{"formula": "wurtzite ZnO", "case": "Fe replacing Zn, charge +1, spin 5/2, about C3v symmetry, nucleus: Zn with 4 O at 1.95 to 2.03 Å, 3.26 Å from the atom with the most spin, mean of 9 alike", "xc": "r²SCAN on HSE06 geometries", "remark": "the isotropic part lacks core polarization", "isotropic hyperfine coupling constant of ⁶⁷Zn [MHz]": 0.62, "⁶⁷Zn dipolar hyperfine coupling T (A∥ = a_iso + 2T) [MHz]": 0.23}